crystal	symmetry	case	method	remark	result
bixbyite In<sub>2</sub>O<sub>3</sub>	Ia-3	Ti at the In position paired with Zn at the In position, charge +1, spin 1/2, on the In site with 6 O at a mean 2.19 Å and the In site with 6 O at a mean 2.19 Å, about C1 symmetry, nucleus: In with 6 O at 2.15 to 2.26 Å, 2.26 Å from the atom with the most spin	r²SCAN on HSE06 geometries	a lower, rearranged state exists	quadrupolar coupling constant C<sub>Q</sub> of ¹¹⁵In 156 MHz; Voronoi spin population of the atom -0.005 electrons
Al1 N1	-	Ca at the Al position, charge +1, spin 1, about Cs symmetry, nucleus: Ca with 5 N at 2.16 to 2.85 Å, part of the defect, 2.23 Å from the atom with the most spin	DD-PBE0 on HSE06 geometries	the sign means little, as η is near 1	⁴³Ca nuclear quadrupole coupling constant -3.84 MHz